{"compound": "orthorhombic Ba2CoCu2LaO7", "space_group": "Pmmm", "method": "r2SCAN+U", "C11 [GPa]": 225, "C12 [GPa]": 108, "C13 [GPa]": 67.6, "C22 [GPa]": 246, "C23 [GPa]": 70.4, "C33 [GPa]": 157}
{"compound": "monoclinic Ga2NSr6", "space_group": "P21/c", "method": "r2SCAN", "C44 [GPa]": 21.2, "C55 [GPa]": 16.5, "C66 [GPa]": 14.7, "C15 [GPa]": -0.5, "C25 [GPa]": -2.8, "C35 [GPa]": 2.5}
{"compound": "orthorhombic Ag5GaZn6", "space_group": "Immm", "method": "r2SCAN", "C44 [GPa]": 49.3, "C55 [GPa]": 37.1, "C66 [GPa]": 53.3}
{"compound": "Nb2MoO6", "space_group": "C2/m", "method": "r2SCAN+U", "C11 [GPa]": 425, "C12 [GPa]": 161, "C13 [GPa]": 138, "C22 [GPa]": 390, "C23 [GPa]": 189, "C33 [GPa]": 240}
{"compound": "Y8C4O3", "space_group": "C2/m", "method": "r2SCAN", "C44 [GPa]": 94.8, "C55 [GPa]": 97.4, "C66 [GPa]": 93.4, "C15 [GPa]": 4.6, "C25 [GPa]": 0.7, "C35 [GPa]": 2.9}
{"compound": "tetragonal Ru4Sn6Sr", "space_group": "I-42m", "method": "r2SCAN", "C11 [GPa]": 194, "C12 [GPa]": 69.6, "C13 [GPa]": 84.7, "C33 [GPa]": 195, "C44 [GPa]": 67.5, "C66 [GPa]": 45.9}
{"compound": "orthorhombic MoPt2Ta", "space_group": "Pmm2", "method": "r2SCAN", "C11 [GPa]": 531, "C12 [GPa]": 148, "C13 [GPa]": 161, "C22 [GPa]": 543, "C23 [GPa]": 176, "C33 [GPa]": 481}
{"compound": "rhombohedral RhZn3Zr2", "space_group": "R-3m", "method": "r2SCAN", "C11 [GPa]": 199, "C12 [GPa]": 106, "C13 [GPa]": 95.6, "C33 [GPa]": 221, "C44 [GPa]": 78.7, "C14 [GPa]": 9.2}